Simulation summary

Q: What does DFT (r2SCAN) give for GdPt2In [P6_3/mmc]?
A: The unscreened free-carrier plasma energy ħω_p is 4.80 eV, the smallest principal Drude plasma energy ħω_p is 4.26 eV, the energy of the lowest-lying plasmon is 12.44 eV, the localised surface plasmon Q factor (−ε1/ε2) for 633 nm light is 0.28, the fraction of incident sunlight absorbed by an opaque specimen is 40 % and the luminous transmittance of a 10 nm thick film is 37 %.

Task: estimate the DFT (r2SCAN) result for VRhPt [Cmcm].
Answer: unscreened free-carrier plasma energy ħω_p 4.77 eV, smallest principal Drude plasma energy ħω_p 2.94 eV, energy of the lowest-lying plasmon 10.58 eV, fraction of incident sunlight absorbed by an opaque specimen 34 %, luminous transmittance of a 10 nm thick film 9 % and width of the energy range where the principal components of Re ε differ in sign 0.00 eV